Calculated properties

formula; symmetry; case; theory; result; lab value
smithsonite (zinc carbonate); -; uniaxially strained by -3.6% along [0001]; HSE06@PBE; calculated direct band gap 6.942 eV; -
SnGe2STe2; Cm, No. 8; uniaxially strained by +2% along [010]; PW91; calculated energy gap 0.47 eV; -
Zr3CN2; Immm, No. 71; uniaxially strained by -2% along [001]; CHGNet 0.3.0 (machine-learned potential); cell volume per atom 12.5 A^3/atom; -
BaGd; Pm-3m, No. 221; +2% (001) biaxial strain; LDA; "Fermi-surface average of v_F 1.398 10⁵ m/s; highest spin magnetic moment among all atomic sites 6.856 Bohr magnetons; strain-induced change in total energy 0.650 meV/atom; average in-plane normal stress (+ tensile, − compressive) 0.118 GPa"; -
CoNi4Si10; I4/mmm; -3% uniaxial strain along [100]; PBEsol; "c lattice constant 27.40 Å; mass density 4.990 g/cc; mean nearest-neighbour distance 2.301 Å; d_min(Si–first shell) 2.283 Å; distance from Si to its farthest first-shell neighbor 2.794 Å; average transverse strain 1.088 %"; -
InAl2P2As; P3m1, No. 156; strained +3.38% in shear between [1-100] and [11-20]; PBE; "hole effective mass (harmonic mean over directions) 0.214 mₑ; strain-induced change in total energy 3.445 meV/atom; σ_shear 1.393 GPa"; -
NaCdSb; P4/nmm, No. 129; -; PET-OMAD-S (machine-learned potential); cell volume per atom 27.0 A^3/atom; -
titania-II; Pbcn, No. 60; -; r2SCAN; calculated direct band gap 3.043 eV; TiO2 (anatase, I41/amd): smallest direct gap = 3.5 eV
Ga3AlSb2As2; Pmm2, No. 25; +2% (100) biaxial strain; r2SCAN; "strain-induced change in total energy 8.284 meV/atom; average in-plane normal stress (+ tensile, − compressive) 2.587 GPa"; -
AlB2N3; Cmc21, No. 36; pressure: 4 GPa; PET-MAD-S 1.6 (machine-learned potential); cell volume per atom 7.1 A^3/atom; -
InCu3O2; R-3m, No. 166; -; PBEsol; "mass density 6.080 g/cc; mean nearest-neighbour distance 1.946 Å; cell parameter a 5.705 Å; c lattice constant 9.809 Å; mean bond length between the In site and its 2 nearest neighbours 2.426 Å"; -
Mg2CdGe3O6; Cm; -; revPBE; heat of formation -1.45 eV per atom; -